DFT results

| Compound | Space group | System | Method | Remark | Result |
|---|---|---|---|---|---|
| hexagonal La2O3 | P-3m1 | Ti on La's site, net spin 0 μB at charge -1 and 1 μB at charge -2 | hybrid DFT (HSE06) | the spin is unsure; a lower electronic state was found; such energies were too low in their lab check | vertical defect-to-conduction-band transition energy, initial charge -2 1.45 eV |
| ordered Hf₀.₅Zr₀.₅O₂ | Pc | carbon incorporated on the oxygen sublattice, on the O site with 1 Hf + 2 Zr neighbours at a mean 2.11 Å, net spin 0 μB at charge 0 and 1 μB at charge -1, in a metastable form at charge -1 | HISS | one charge is never the lowest (negative U); a lower electronic state was found; such values missed their lab check | vertical defect-to-conduction-band transition energy, initial charge -1 4.28 eV |
| zinc-blende InP | F4̄3m | phosphorus-on-indium antisite, net spin 1 μB at charge +1 and 0 μB at charge 0, in a metastable form at charge 0 | DFT (r2SCAN) | such energies were too low in their lab check | vertical defect-to-conduction-band transition energy, initial charge 0 0.34 eV; vertical optical emission energy, defect to valence band, charge 0 before capture 0.69 eV |
| monoclinic HfO2 | P21/c | Nb on Hf's site next to interstitial H, net spin 1 μB at charge +1 and 0 μB at charge 0, in a metastable form at charge +1 | DFT (r2SCAN) | a lower electronic state was found; such energies were too low in their lab check | vertical defect-to-conduction-band transition energy, initial charge 0 4.41 eV |